compound; space group; case; theory; remark; result; observed
LaRh2InSb; No. 107; -; PET-OMat-S (machine-learned potential); -; volume 22.5 Å³ per atom; -
rhombohedral LaOF; -; point defect V_La^×, simulation box of 24 atoms; r2SCAN+rVV10; -; "total spin moment m_s of the cell 3 μB; maximum spin magnetic moment on a single atom 0.766 μB"; -
Si3C(11-20); No. 160; 6.8 Å thick film; PET-OMat-S (machine-learned potential); -; surface energy γ 0.92 J/m2; -
ordered Si0.5Ge2.5N4; No. 6; point defect O_N (site 5 of 8), 1/16 substitution; PBE; -; "lattice parameter along the a axis 8.058 angstrom; length of lattice vector b 3.092 angstrom; cell parameter along the c axis 8.096 angstrom; mean distance between the dopant and its 3 nearest neighbours 1.924 angstrom; per-atom volume change ΔV/V_0 1.810 %"; -
EuGe2-type CaSi2(11-20); No. 164; 9.7 Å thick film; PBEsol; -; electronic DOS in a window of about ±0.2 eV centered on the Fermi energy 0.261 states/eV per atom; -
Li3Au; No. 225; point defect Li_Au^×, simulation box of 32 atoms; MS2; -; electronic DOS in a window of about ±0.4 eV centered on the Fermi energy 0.339 states/eV per atom; -
Pb2SSe; R-3m; (11-20) surface, 4.3 Å film; LDA; doubtful: it includes the strain energy of another functional's geometry; surface energy γ 0.42 J/m2; -
ZrHfO4; P-4m2; neutral Hf vacancy, 24-atom cell; PBEsol; -; "total spin moment m_s of the cell 4 μB; maximum spin magnetic moment on a single atom 0.625 μB"; -
InGa2AsP2; No. 9; -; AM05; doubtful: it includes the strain energy of another functional's geometry; E_f -0.31 eV/atom; -
InP(110); -; 16.7 Å thick film; HSE06@PBE; -; calculated min. direct gap 1.655 eV; bulk InP (zincblende, F-43m): band gap 1.34 eV (298 K, direct)
NbIrSi(001); No. 62; 7.3 Å thick film; PBEsol; -; work function φ 4.52 eV; -
FeGa2Se4; P-42m; -; PBE; -; "electronic DOS in a window of about ±0.4 eV centered on the Fermi energy 0.303 states/eV per atom; maximum spin magnetic moment on a single atom 3.076 μB"; -
Ba3Ti2NbO9; No. 164; -; PBEsol; -; electronic DOS in a window of about ±0.4 eV centered on the Fermi energy 0.195 states/eV per atom; -
Zr6CN3; No. 146; point defect S_N (site 1 of 3), 1/9 substitution; SevenNet-0 (machine-learned potential); -; substitution energy E_sub 0.67 eV; -
In5AlAsNSb4; No. 6; -; PBE; -; calculated band gap 0.00 eV; -
Al4GeO8(001); No. 12; 15.1 Å thick film; rigid-ion Morse (force field); -; surface energy γ 2.41 J/m2; -